Computed values

We ran r2SCAN on B2 YbIr and found that its avg. Bader charge (Yb) is 1.47 e and its avg. Bader charge (Ir) is -1.47 e.

When NbW2Mo8 [C2/m] is calculated with r2SCAN, the real part of the dielectric function at 633 nm is -0.48 and the imaginary relative permittivity (2nk) at 633 nm is 31.

We ran r2SCAN+rVV10 on NaAg2OsCl8 [P2/m] and found that its plasma frequency is 0.49 eV, its root-mean-square Fermi velocity is 1.16 ×10⁵ m/s, its product of electrical resistivity ρ and carrier mean free path λ is 257 ×10⁻¹⁶ Ω m², its min. plasma freq. is 0.36 eV, its plasma frequency along the direction where it is highest is 0.58 eV and its resistivity scaling figure of merit ρλ for the best axis is 193 ×10⁻¹⁶ Ω m².

We ran r2SCAN on Lu3Cu3Ga8 [Immm] and found that its average volume of lutetium atoms by Bader partitioning is 15.2 Å³, its average volume of copper atoms by Bader partitioning is 14.4 Å³ and its average volume of gallium atoms by Bader partitioning is 18.0 Å³.

We ran r2SCAN+U+rVV10 on Fe2TcBr8 [C2/m] and found that its energy separation to the next valence band of the same spin is 0.10 eV.

We ran r2SCAN on AgPbInF6 [P42nm] and found that its first-neighbor distance r(In–F) is 2.09 Å, its first-neighbor distance r(Ag–F) is 2.39 Å and its first-neighbor distance r(Pb–F) is 2.41 Å.

When Ni2Pd3Cu [P4/mmm] is calculated with r2SCAN, the Ni 3d orbital occupancy per atom is 8.7, the nickel 3d band centre (filled states only, Fermi level at zero) is -2.01 eV, the Pd 4d orbital occupancy per atom is 9.4, the palladium 4d band centre (filled states only, Fermi level at zero) is -3.10 eV, the Cu 3d orbital occupancy per atom is 9.8 and the copper 3d band centre (filled states only, Fermi level at zero) is -2.29 eV.

When Ca3Zr2O7 [Cmcm] is calculated with HSE06, the calculated min. direct gap is 5.04 eV and the calculated band gap with SOC is 5.04 eV.